Calculated properties

Q: What does r²SCAN give for the (101̄0) facet of Hf₆CuAs₂ (P6̄2m) (film 6.3 angstroms in thickness)?
A: The E_surf is 1.87 J/m2.

Task: estimate the r²SCAN result for the (1 0 0) facet of Li₂RuSnO₆ (Pnn2) (film 4.9 angstroms in thickness).
Answer: E_surf 0.74 J/m2

Q: What does r²SCAN give for the (1 0 0) facet of ScHfSn (P4/nmm) (film 6.3 angstroms in thickness)?
A: The density of states N(E) averaged over approximately EF ± 0.2 eV is 1.137 states/eV per atom.

Task: estimate the HISS result for the (0 0 1) facet of Ba₂P (Fd3̄m) (film 13.1 angstroms in thickness).
Answer: calculated energy gap 0.00 eV

Q: What does HSEsol give for Be₆Hg₂Mg₃ZnTe₁₂ (Cm)?
A: The reciprocal of the direction-averaged inverse hole effective mass is 0.422 mₑ.

Task: estimate the GGA-PBEsol result for neutral interstitial gold (Auᵢ) in Hf₄AuZn₃ (Pmm2) (32-atom simulation cell).
Answer: density of states N(E) averaged over approximately EF ± 0.4 eV 0.752 states/eV per atom

Task: estimate the HSE06 result for Cs₂PuO₂Br₄ (C2/m).
Answer: net spin moment 0.22 Bohr magnetons per atom

Task: estimate the r²SCAN result for a neutral N vacancy in K2SrNiN6O12 (Fm-3) (44-atom cell).
Answer: total spin magnetic moment of the cell 5 μ_B and largest on-site spin moment 1.485 μ_B

Task: estimate the HSE06 result for the (1 0 0) facet of In₆PSb₅ (C2) (film 6.8 angstroms in thickness).
Answer: electron affinity (EA) 4.26 eV

Task: estimate the GGA-PBEsol result for a neutral zirconium vacancy (V_Zr) (next to 5 Te and 8 Zr) in Zr₂Te (C2/m) (36-atom simulation cell).
Answer: density of states N(E) averaged over approximately EF ± 0.4 eV 0.883 states/eV per atom

Q: What does GGA-PBEsol give for the (0 1 0) facet of Ge₃SiC₄ (Cm) (film 9.8 angstroms in thickness)?
A: The mean nearest-neighbor separation is 1.746 Å, the vertical distance between the film's topmost and bottommost nuclei is 9.100 Å and the shortest interatomic distance d_min is 1.403 Å.

Task: estimate the TPSS result for YRu₄As₁₂ (Im3̄).
Answer: density of states N(E) averaged over approximately EF ± 0.4 eV 0.371 states/eV per atom